{"formula": "ordered In₀.₇₅Al₀.₂₅As", "sg": "P4̄3m", "case": "Er substituting for In, an ordered alloy, with the pure elements as reservoirs", "xc": "rev-vdW-DF2 with HSE06 band edges", "remark": "the guest's 4f shell is frozen; not checked against measurements", "defect formation energy at mid-gap [eV]": -0.94, "favored charge state for the Fermi level at the gap center [e]": 0.00}
{"formula": "monoclinic As₂Se₃", "case": "Co substituting for As, on the 4e site with 3 Se neighbours at a mean 2.42 Å, with the pure elements as reservoirs", "xc": "rev-vdW-DF2 with HSE06 band edges", "remark": "not checked against measurements", "defect formation energy at mid-gap [eV]": 1.21, "favored charge state for the Fermi level at the gap center [e]": 0.00}
{"formula": "cubic Sc2O3", "sg": "Ia-3", "case": "Si on O's site, with the pure elements as reservoirs", "xc": "rev-vdW-DF2 with HSE06 band edges", "remark": "an unsure finite-size correction; not checked against measurements", "defect formation energy at mid-gap [eV]": 7.04, "favored charge state for the Fermi level at the gap center [e]": 4}
{"formula": "ordered Sc₀.₁₂₅Al₀.₈₇₅N", "sg": "Cm", "case": "Er substituting for Sc, an ordered alloy, with the pure elements as reservoirs", "xc": "rev-vdW-DF2 with HSE06 band edges", "remark": "the guest's 4f shell is frozen; not checked against measurements", "defect formation energy at mid-gap [eV]": 1.42, "favored charge state for the Fermi level at the gap center [e]": 0.00}
{"formula": "ordered Ga₀.₂₅Al₀.₇₅P", "sg": "P4̄3m", "case": "Sb substituting for Ga, an ordered alloy, with the pure elements as reservoirs", "xc": "DFT-HSE06", "remark": "not checked against measurements", "defect formation energy at mid-gap [eV]": 2.68, "favored charge state for the Fermi level at the gap center [e]": 2, "E_f(q = +2, EF = E_VBM) [eV]": 0.38, "E_f(q = +1, EF = E_VBM) [eV]": 1.56, "E_f(q = 0, EF = E_VBM) [eV]": 3.15}
{"formula": "cubic SrTiO3", "sg": "Pm-3m", "case": "interstitial Ar, with the pure elements as reservoirs", "xc": "rev-vdW-DF2 with HSE06 band edges", "remark": "a lower state may be missing; not checked against measurements", "defect formation energy at mid-gap [eV]": 6.39, "favored charge state for the Fermi level at the gap center [e]": 2}
{"formula": "ordered Ga₀.₇₅Al₀.₂₅P", "sg": "P4̄3m", "case": "Cd substituting for Ga, an ordered alloy, with the pure elements as reservoirs", "xc": "rev-vdW-DF2 with HSE06 band edges", "remark": "not checked against measurements", "defect formation energy at mid-gap [eV]": 1.07, "favored charge state for the Fermi level at the gap center [e]": -1}
{"formula": "ordered GeSe₀.₂₅S₀.₇₅", "sg": "P1̄", "case": "Mo substituting for Ge, an ordered alloy, on the 2i site with 3 S neighbours at a mean 2.44 Å, with the pure elements as reservoirs", "xc": "r2SCAN+rVV10 with HSE06 band edges", "remark": "not checked against measurements", "defect formation energy at mid-gap [eV]": 0.85, "favored charge state for the Fermi level at the gap center [e]": 0.00}